Calculated properties

| crystal | case | functional | remark | log10 of the backward rate constant in s⁻¹ (300 °C, per site at unit coverages) |
|---|---|---|---|---|
| the reaction HI* → H* + I* on Ru(0001) precovered with 2.5 acac per nm² | 1.59 nm² cell, acac: acetylacetonate | harmonic transition-state theory on RPBE//rev-vdW-DF2 | the layer rearranges into a higher form than its reference, and a lower one may exist; a lower path, on which other bonds change too, may exist; the saddle is mainly another motion than the bond's breaking | -12.8 |
| the reaction Ni(cyclo[C(CHCH3)CHCHCHCH])* → Ni* + cyclo[C(CHCH3)CHCHCHCH]* on Ni/Si-terminated NiSi(010) (axes b < a < c) | - | harmonic transition-state theory on rev-vdW-DF2 | this method missed its lab check on barriers; the barrier may be far too high, as the path may not begin at the reactant's lowest pose; the path may not begin at the reactant's pose | 2.2 |